Calculated properties

formula & symmetry & functional & mean distance from Mo to its 2 nearest neighbours [Å] \\
\hline
MoWO$_{4}$Cl$_{4}$ & No. 6 & rev-vdW-DF2 & 1.748 \\